Simulation summary

stibnite antimony trisulfide, argon at an interstitial site; r²SCAN+rVV10; shortest Ar–S bond length, q = 0: 2.92 angstrom; shortest Ar–S bond length, q = -2: 2.95 angstrom